DFT results

Formula	Space group	Functional	Theoretical bandgap energy [eV]
BaLu2O4	Fd-3m	r²SCAN+rVV10	3.30
YF3	P63/mmc	HSE	9.76
Br4Cl2Rb2Sn	I4/mmm	HSEsol	2.63
FTl	P-43m	r²SCAN+rVV10	2.62
CuInF6	P42nm	HSE	4.04
CoCs2O3	C2/m	r²SCAN+U	1.80
F3Mn	C2/c	r²SCAN+U+rVV10	0.85
CaLi16Mg12	I-43m	r²SCAN	0.00